Q: What does strained cells' levels (r2SCAN, without spin-orbit coupling) give for Mg3CdSb8 [C222, No. 21]?
A: The hole deformation potential is 1.6 eV.